Q: What does r²SCAN give for Cu in dilute solid solution in Ti4C3N (I4/mmm, #139)?
A: The enthalpy of solution of Cu is 2.58 eV, the ΔH_sol(Cu) at saturation is 2.58 eV, the Cu solute misfit volume ΔV is 8.9 Å³ and the heat of solution at saturation minus that from the element is 0.00 eV.